Simulation summary

Formula, Symmetry, Case, Functional, Remark, Result
La8GeSe7, No. 139, "S substitutional on Se (S_Se) (site 2 of 2), 1/14 substitution", GGA-PBEsol, -, average DOS within approximately ±0.4 eV of the Fermi level 0.534 states/eV per atom
WMoS2Se2, No. 187, "neutral O interstitial (O_i), cell size N_atoms = 36", HSE06+D3, "doubtful: the cells may differ in a second way, such as a distortion that only some of them made, so their differences needn't come from the stated change", displacement d_max of the most displaced host atom 1.703 Å
Ta5Mo4Fe, P4/mmm, -, r2SCAN+rVV10, -, average DOS within approximately ±0.4 eV of the Fermi level 0.663 states/eV per atom; spin polarisation near the Fermi level 6.30 %; largest local magnetic moment (spin contribution) 1.734 Bohr magnetons
HfSn2PtSe8, No. 156, "Nb substitutional on Sn (Nb_Sn) (site 1 of 2), 1/6 substitution", LDA, -, computed energy gap between occupied and unoccupied states 0.000 eV